{"compound": "θ-Al2Cu", "space_group": "I4/mcm", "system": "+2.4% biaxial strain in the (100) plane", "method": "BEEF-vdW", "electronic density of states near the Fermi level (within about 0.2 eV) [states/eV per atom]": 0.344}
{"compound": "Rh4NiCu", "space_group": "P3m1", "method": "DFT (PBEsol)", "electronic density of states near the Fermi level (within about 0.2 eV) [states/eV per atom]": 1.498, "degree of spin polarisation around EF [%]": -8.93, "highest spin moment of any atom [μ_B]": 0.724}
{"compound": "YHfPt2", "space_group": "P4/mmm", "method": "MS2", "electronic density of states near the Fermi level (within about 0.2 eV) [states/eV per atom]": 0.725, "⟨vF⟩ [10⁵ m/s]": 4.660}
{"compound": "rock-salt molybdenum mononitride", "method": "MS2", "electronic density of states near the Fermi level (within about 0.2 eV) [states/eV per atom]": 0.846, "⟨vF⟩ [10⁵ m/s]": 5.901, "E − E(P63/mmc) [meV/atom]": 409.0}
{"compound": "Pt4MnNb5", "space_group": "P4/mmm, No. 123", "method": "BEEF-vdW", "remark": "doubtful", "electronic density of states near the Fermi level (within about 0.2 eV) [states/eV per atom]": 0.935}
{"compound": "BiAg4Au5", "space_group": "P3m1, No. 156", "method": "HSE06 hybrid DFT", "electronic density of states near the Fermi level (within about 0.2 eV) [states/eV per atom]": 0.236}
{"compound": "RuBaPF", "space_group": "P4/nmm, No. 129", "system": "uniaxially strained by +2% along [100]", "method": "WC", "electronic density of states near the Fermi level (within about 0.2 eV) [states/eV per atom]": 0.320}
{"compound": "InV2FeN", "space_group": "P4/mmm, No. 123", "system": "lattice parameters set to FeCo2InN values", "method": "DFT (PBEsol)", "electronic density of states near the Fermi level (within about 0.2 eV) [states/eV per atom]": 0.892, "degree of spin polarisation around EF [%]": -6.80, "modulus of rigidity (Hill average) [GPa]": 131.4, "Young's modulus (Voigt–Reuss–Hill average) [GPa]": 346.4, "C11 [GPa]": 575.1, "C12 [GPa]": 231.8}
{"compound": "PbCa2Ba", "space_group": "Cmcm, No. 63", "method": "HSE06 hybrid DFT", "electronic density of states near the Fermi level (within about 0.2 eV) [states/eV per atom]": 0.243, "modulus of rigidity (Hill average) [GPa]": 13.96, "Young's modulus (Voigt–Reuss–Hill average) [GPa]": 34.51, "Poisson's ratio νH in the Hill approximation": 0.236, "aggregate compressional wave velocity VP [km s⁻¹]": 3.082, "isotropic aggregate VS [km s⁻¹]": 1.812}
{"compound": "TiNb8", "space_group": "I4/mmm, No. 139", "system": "-3.6% biaxial strain parallel to (100)", "method": "r2SCAN meta-GGA", "electronic density of states near the Fermi level (within about 0.2 eV) [states/eV per atom]": 1.435, "strain energy [meV/atom]": 36.36, "⟨σ∥⟩ (tension positive) [GPa]": -9.165}
{"compound": "CaMgSb", "space_group": "I4/mmm", "method": "HSE06 hybrid DFT", "electronic density of states near the Fermi level (within about 0.2 eV) [states/eV per atom]": 0.177}
{"compound": "Ti5C2N3", "space_group": "Immm", "system": "+3% biaxial strain in the (001) plane", "method": "r2SCAN meta-GGA", "electronic density of states near the Fermi level (within about 0.2 eV) [states/eV per atom]": 0.353, "strain energy [meV/atom]": 32.46, "⟨σ∥⟩ (tension positive) [GPa]": 17.13}
{"compound": "Sr4CaCd", "space_group": "P4/mmm", "method": "DFT (PBEsol)", "electronic density of states near the Fermi level (within about 0.2 eV) [states/eV per atom]": 1.202, "modulus of rigidity (Hill average) [GPa]": 8.14, "Young's modulus (Voigt–Reuss–Hill average) [GPa]": 20.92, "C11 [GPa]": 29.84, "C12 [GPa]": 6.86, "C13 [GPa]": 13.98}
{"compound": "NiTe2", "space_group": "Cmcm", "method": "vdW-DF3-opt2", "electronic density of states near the Fermi level (within about 0.2 eV) [states/eV per atom]": 0.546}
{"compound": "Fe2MnGe3", "space_group": "Cmmm, No. 65", "method": "r2SCAN+rVV10", "electronic density of states near the Fermi level (within about 0.2 eV) [states/eV per atom]": 0.502, "degree of spin polarisation around EF [%]": 29.82, "highest spin moment of any atom [μ_B]": 2.688}
{"compound": "Al2CuPt", "space_group": "Imm2, No. 44", "method": "r2SCAN meta-GGA", "electronic density of states near the Fermi level (within about 0.2 eV) [states/eV per atom]": 0.341, "⟨vF⟩ [10⁵ m/s]": 7.670}